{"formula": "orthorhombic Ba2LaCu3O7", "case": "+1.5% (001) biaxial strain", "xc": "PBE", "remark": "doubtful", "DOS near EF (about ±0.4 eV) [states/eV per atom]": 0.397}
{"formula": "AuAl3", "sg": "Fm-3m", "xc": "PBE+D3(BJ)", "remark": "doubtful", "DOS near EF (about ±0.2 eV) [states/eV per atom]": 0.321}
{"formula": "tetragonal GeInSbS4", "sg": "I-4m2", "xc": "PET-MAD-S 1.6 (machine-learned potential)", "average volume per atom [Å3/atom]": 22}
{"formula": "hexagonal hafnium aluminum carbide Hf3Al3C5", "sg": "P6_3/mmc", "case": "+0.5% (0001) biaxial strain", "xc": "PET-MAD-S 1.6 (machine-learned potential)", "strain-induced change in total energy [meV/atom]": 0.934, "avg. in-plane stress (+ = tension) [GPa]": 2.415}